Compound & Symmetry & Case & Theory & Remark & Result \\
\hline
silicon (100)-(2×1) surface whose dimers each carry one NH$_{2}$ and one H, with NH$_{2}$ always on the same side of the row & - & etch step (*Si)2(*SiH)Si(NH2) + HCl(g) → (*Si)2SiCl(NH2) + *SiH2 (HCl breaking the Si-Si dimer bond), lateral cell size: 1.18 nm² & RPBE//r2SCAN+rVV10 & not checked against measurements; a proton is already shared or passed in the adsorbed state & E$_{ads}$ of the reactant (negative if bound) -0.26 eV \\
hydroxyl-terminated monoclinic HfO$_{2}$ ($\bar{1}$11) (terminal OH: 2.3 nm⁻², bridging OH: 2.3 nm⁻², H$_{2}$O: 2.3 nm⁻²) & - & surface O atom (bonded to H and Hf, and to Hf of the adsorbate; donating an H bond to O; 0.3 Å below the adsorbate-free surface's top heavy atom; one of 2 alike) beside reacted Hf(NEtMe)4 (turned into C12H33HfN4 (with H from the slab, on Hf and O)), adsorption density 0.76 nm⁻² & PBEsol ΔSCF on r2SCAN+rVV10 geometries & its lab check passed, but had no case like this; other products may be lower & O 1s BE (vs. E$_{vac}$ of the adsorbate-free surface, one-point calibration to experiment) 535.72 eV; ΔE$_{B}$(O 1s) relative to the substrate line 0.83 eV \\
adsorbate-free Al(111) & - & C atom (in C5H5; bonded to H and 2 C, and to Al of the surface) of the adsorbed product of the step CoCp2 → Co(C5H5)* + C5H5*, adsorption density 0.91 nm⁻² & RPBE ΔSCF on r2SCAN+rVV10 geometries & not checked against measurements; the product may have lower forms & C 1s BE shift from C with 4 bonded H neighbors in CH$_{4}$ vapor (WF of the adsorbate-free surface added) -2.66 eV \\
4H-SiC & - & (Cl$_\text{C}$–Ti$_\text{Si}$) defect complex, global-minimum configuration found for each charge state & HSE06 & the spin is unsure; not checked against measurements & relaxation volume of the defect with charge +1, electron chemical potential at the VBM 16.5 Å³; Ω$_{rel}$ for q = +1 with E$_{F}$ at the conduction-band minimum 16.9 Å³; strain derivative of the defect formation energy, dE_f/dε, for biaxial tension in the (001) plane, q = +1, E$_{F}$ at the VBM -600 meV/%; lowest slope of formation energy vs. tensile strain among defect orientations, uniaxial stress along [100], charge +1, Fermi level at the valence band maximum -248 meV/%; maximum strain derivative of the defect formation energy over orientations, uniaxial tension along [100], charge state +1, Fermi level at the VBM -215 meV/% \\
Si–Sb bond breaking in the Sb-doped Si model cluster SiF$_{3}$–SbH$_{2}$ by HF$_{2}$⁻ in water & - & 3 added explicit waters, c(etchant) = 1 mol/L, along the associative path & ωB97M-V/SMD//B3LYP-D4 & this method missed its lab check & G$_{rel}$ of the 4th TS (H transfer, 25 °C, zero at separated reactants) -14.2 kJ mol⁻¹; Gibbs free energy of the product complex relative to the separated reactants at 25 °C -125.7 kJ mol⁻¹ \\
Si–Si bond cleavage by water in the Si cluster model SiH$_{2}$(SiH$_{3}$)-SiH$_{3}$ in the aqueous phase & - & neat H₂O, direct path not via an adduct, 6 added explicit H₂O & LC-ωPBE-D3(BJ)/SMD//B3LYP-D4 & this method missed its lab check; in ωB97M-V/SMD it lies below a neighboring minimum, so is no barrier from that side & ΔG‡(TS2, H transfer) measured from the separated reactants at 25 °C 121.1 kJ mol⁻¹ \\
α-cristobalite SiO2(101) with 4.9 single silanols per nm² & - & C atom (in C5H15N2O3Sn; bonded to 3 H and N; one of 4 alike) of the adsorbed product of the step O-SnMe(NMe2)2* + O3 → O-Sn(NMe2)2(OOOMe)* (earlier: SnMe(NMe2)3 binds at O-H and loses NMe2 as HNMe2), coverage 0.61 per nm² & r2SCAN on r2SCAN+rVV10 geometries & the product may have lower forms & ground-state Bader charge of C 0.35 e; C Bader charge (core-hole state, incl. hole charge) -0.78 e; number of electrons gained by the adsorbate on core-hole formation from Bader analysis, which overestimates the charge transfer 0.10; highest minus lowest initial-state C 1s core-level shift (CLS) among like atoms 0.47 eV \\
dissociation of adsorbed AlHCl2 into adsorbed AlCl2 and H on Co(0001) & - & - & r2SCAN+rVV10//rev-vdW-DF2 & the same calculation in rev-vdW-DF2 missed its lab check; a bond is so stretched that an adsorbate may be little more than its pieces; no saddle, as the path falls straight to the products; the top lies below the separated reactants or products & maximum energy along the proposed reaction path, relative to the adsorbed reactant -0.05 eV \\
monoclinic ZrO$_{2}$ & P2$_{1}$/c, No. 14 & vanadium atom occupying a zirconium lattice site, total magnetization (μB): 2 for q = -1, 3 for q = -2 & r²SCAN & - & ΔQ (-1/-2) 2.17 amu^½ Å; peak atomic displacement for the -1/-2 charge-state pair 0.23 angstrom \\
GaN & P6$_{3}$mc, No. 186 & Mn_Ga at an a-type edge threading dislocation, Burgers vector 1/3⟨11-20⟩, line along [0001], glide plane (1-100), core structure: 8 ring, one defect per 10.4 Å of line & HSE06 on r2SCAN geometries & not checked against measurements & stable q (core site, E$_{F}$ − E$_{V}$ = E$_{g}$/2) -1 e; thermodynamically stable defect charge state in bulk, midgap Fermi level 0.00 e; core-site defect level (+1/-1) above bulk E$_{v}$ 1.47 eV; Fermi level above the bulk VBM at which the defect in the bulk changes between charge states +2 and +1 0.45 eV; Fermi level above the bulk VBM at which the defect in the bulk changes between charge states +1 and 0 0.85 eV; Fermi level above the bulk VBM at which the defect in the bulk changes between charge states 0 and -1 1.62 eV \\
gaseous Y(NH2)(NEtMe)2⁻ & - & doublet, anion of: amidobis(ethylmethylamido)yttrium & ωB97X-D3(BJ) & - & shortest centre–ligand Y–N bond distance 2.195 angstrom; longest centre–ligand distance r$_{max}$(Y–N) 2.210 angstrom; smallest N–Y–N bond angle 107 °; largest nitrogen–yttrium–nitrogen bond angle 110 ° \\
uncoated MgO(100) substrate & - & ordered monolayer of the thiol C4H10S (R-SH → RS* + H*, R = butyl, H* on a surface anion), Γ = 3.25 molecules nm⁻², 2/cell & rev-vdW-DF2 & not checked against measurements; protons moved, so the layer isn't quite the equation's product & monolayer formation energy per molecule from the uncoated substrate and the vapor (negative values favorable) -0.79 eV; area-normalised energy of reaction between the uncoated substrate and the vapour (negative when exothermic) -2.6 eV/nm² \\